First-principles data

Sr4AlNbO8 [C2/m] by PET-MAD-S 1.6 (machine-learned potential) (remark: without LO-TO splitting) -> highest zone-center phonon 760 cm⁻¹
Sn$_2$MgIn [Fm-3m], at the lattice parameters of Sn$_2$AuIn by DFT (PBE) -> mean distance to the nearest neighbour 3.185 Å, mean distance from the Mg site to its 8 nearest neighbours 3.185 Å
ScBiSb$_2$Te$_6$, nanosheet, ε$_{biax}$ = +1% in plane by DFT (PBEsol) (remark: doubtful) -> ionization energy 4.92 eV
HfZrGe2O8 [C2/m] by MACE-MPA-0 (machine-learned potential) (remark: without LO-TO splitting) -> highest zone-center phonon 751 cm⁻¹
Al$_2$WHfN$_4$ [P3m1] by DFT (PBEsol) -> volume 9.8 Å³ per atom
GeWO$_5$ [Amm2] by DFT (PBEsol) -> density of states within about 0.2 eV of the Fermi level 0.119 states/eV per atom
YNbSi$_4$ [I4/mmm] by DFT (PBEsol) -> theoretical band gap 0.00 eV
CoNiCu$_2$ [P4mm] by DFT (PBEsol) (remark: without LO-TO splitting) -> highest zone-center phonon 291 cm⁻¹
Cs$_2$AgTiF$_6$ [Fm-3m], at the lattice parameters of Rb$_2$AgTiF$_6$ by DFT (PBE) -> mean distance to the nearest neighbour 2.269 Å, mean distance from the Cs site to its 12 nearest neighbours 3.155 Å
HfTe$_2$ [P-3m1] by vdW-DF-cx -> density of states within about 0.2 eV of the Fermi level 0.261 states/eV per atom, mean Fermi velocity 4.530 10⁵ m/s
PbZnS$_2$ [R-3m], under 6 GPa pressure by HSE06 hybrid DFT -> theoretical smallest direct gap 1.614 eV
NbSiC2 [Cm] by SevenNet-0 (machine-learned potential) -> lowest optical phonon at the zone centre (negative if imaginary) 55.43 cm⁻¹
MnFeCo2 [P4mm], +0.5% uniaxial strain along [100] by PET-OMat-S (machine-learned potential) -> volume 10.9 Å³ per atom
ordered Hf$_{0.75}$Zr$_{0.25}$O$_2$ [P-4m2] by DFT (PBE) -> lattice constant a 3.597 Å, lattice constant c 10.48 Å, density 9.239 g/cm³, mean distance to the nearest neighbour 2.068 Å, shortest distance from Hf to its first shell of neighbours 2.065 Å
FeLa2BiO6 [R-3], +0.8% uniaxial strain along [1-100] by MACE-MPA-0 (machine-learned potential) -> volume 14.9 Å³ per atom
ordered PbS$_{0.5}$Se$_{0.5}$ [P4/mmm], under biaxial strain of -1.2% in the (001) plane by DFT (PBE) -> energy relative to the unstrained cell 3.587 meV/atom, mean in-plane stress, positive in tension -1.684 GPa